Computed values

Compound, Space group, Functional, Result
silver indium fluoride Ag3InF8, P1, r²SCAN, average volume of silver atoms by Bader partitioning 18.0 Å^3; average volume of indium atoms by Bader partitioning 11.5 Å^3; average volume of fluorine atoms by Bader partitioning 15.6 Å^3
zirconium copper silicide Zr4CuSi4, C2/m, r²SCAN, copper electric field gradient (V_zz) -3.11 ×10²¹ V/m²; EFG asymmetry (Cu) 0.08; unsigned quadrupole coupling constant (QCC) of Cu 16.5 MHz; highest ν_NQR(Cu) 8.27 MHz